DFT results

* thorium ditelluride (ThTe2) [Immm, orthorhombic], (011) surface: r²SCAN+rVV10 surface energy σ 0.4 J/m2
* RbLaPt4 [P-3m1], (0001) surface, another cut: r²SCAN+rVV10 surface energy σ 0.7 J/m2
* ZrZn2Al [Fm-3m], (110) surface: PBE (remark: perhaps lowered by a distortion) surface energy σ 0.6 J/m2
* CeZr2Mo6 [P-3m1, trigonal], (0001) surface: PBE surface energy σ 1.8 J/m2
* Nb4CuSiSb2 [I4/mcm], (100) surface: r2SCAN surface energy σ 1.3 J/m2
* ZrCu2Zn [Fm-3m], (211) surface: PBE surface energy σ 1.7 J/m2
* BaHo2BeO5 [P4/mbm], (001) surface, another cut: r2SCAN (remark: may be polar) surface energy σ 2.8 J/m2
* hexagonal triberyllium dinitride, (10-10) surface: r²SCAN+rVV10 surface energy σ 1.8 J/m2